Computed values

calcium iridium cobalt silicide CaIrCoSi2 (I-4m2, No. 119), neutral oxygen interstitial (O_i), 25-atom supercell | LDA | electronic density of states near the Fermi level (within about 0.4 eV) 0.401 states/eV per atom